- YZn5 [P6/mmm]: PBEsol clean-limit coherence length 2187 nm, λ⟨ω²⟩ 86 meV², clean-limit London penetration depth 46 nm, Allen–Dynes logarithmic average frequency 12.0 meV